Computed values

* monoclinic InAlBSb3 (Cm), Cm ordered phase, 57% dissimilar pairs: LDA atomic volume 25.9 Å^3/atom
* tetragonal ZrIrZn5 (P4/mmm): PET-OMat-S (machine-learned potential) elastic constant C44 58.25 GPa, Voigt-Reuss-Hill Poisson ratio ν_VRH 0.330, longitudinal sound speed in the polycrystalline material 4.306 km s⁻¹, shear sound speed (polycrystalline) 2.170 km s⁻¹, Debye temperature ΘD from the average sound velocity 280.8 K
* KAu2AsO4 (I222): r2SCAN (remark: without LO-TO splitting) highest optical phonon frequency at Γ 737 1/cm
* monoclinic AgGaSe2O8 (C2/m), under uniaxial strain of +1.2% in the [001] direction: HSE06 computed E_gap 3.30 eV
* rhombohedral CdPb4S4Se (R3m), under uniaxial strain of +1.5% in the [11-20] direction: SevenNet-0 (machine-learned potential) ΔE vs. the undeformed cell 0.700 meV/atom, uniaxial tensile stress (negative in compression) 0.570 GPa
* monoclinic CaSnCl4 (C2/m), (100)-plane biaxial strain: +2.4%: r²SCAN+rVV10 a-axis lattice constant 13.23 Å, lattice constant b 4.230 Å, unit-cell edge length c 7.438 Å, D_calc 2.877 g/cm^3, avg. NN distance rNN 2.781 Å, shortest Ca nearest-neighbour distance 2.756 Å
* orthorhombic Cd2HgS2Te (Imm2): HSE06 computed lowest direct bandgap 0.949 eV
* tetragonal Zr3Fe2Co (P4/mmm): PBEsol+DMFT max. long-lived d moment (PM state) 0.407 Bohr magnetons, largest instantaneous d-shell moment m_inst 1.720 Bohr magnetons, mass enhancement m*/m 1.608
* Mg2MnWO6 (P21/c), spins ferromagnetic: PBEsol+SOC largest atomic spin magnetic moment 4.287 Bohr magnetons, magnitude of the largest atomic orbital magnetic moment 0.029 Bohr magnetons
* tetragonal Mn4FePtNi4 (P4mm), (001)-plane biaxial strain: +1.6%: optB88-vdW computed E_gap 0.00 eV
* orthorhombic Cu2Bi2TiO4SeS (Cmcm): r2SCAN D_calc 7.854 g/cm^3, avg. NN distance rNN 2.197 Å, a-axis lattice constant 5.269 Å, lattice constant b 23.42 Å, unit-cell edge length c 5.264 Å, mean bond length between the Ti site and its 8 nearest neighbours 2.237 Å
* orthorhombic Ba3Zn2Ge2 (Immm): r2SCAN Debye temperature ΘD from the average sound velocity 193.9 K
* rhombohedral SnB2VO6 (R-3): HSE06 a-axis lattice constant 4.867 Å, unit-cell edge length c 16.01 Å, D_calc 4.357 g/cm^3, avg. NN distance rNN 1.544 Å, shortest V nearest-neighbour distance 1.924 Å, largest V–ligand distance in the first coordination shell 1.924 Å
* rhombohedral In6WO12 (R-3), (11-20)-plane biaxial strain: +0.75%: r2SCAN ΔE vs. the undeformed cell 0.985 meV/atom, mean in-plane stress (negative in compression) 1.938 GPa
* B2 PtAl: PBEsol incompressibility 203 GPa
* tetragonal CaMg2P2 (I4/mmm): HSE06 computed lowest direct bandgap 1.857 eV, hole effective mass (harmonic mean over directions) 0.423 m_e